Simulation summary

According to PBE, LaBC$_3$ (Pbam) has a volume of 11.4 Å³/atom.

According to r2SCAN, orthorhombic Sc3MnC4 (Immm) has a volume of 11.4 Å³/atom.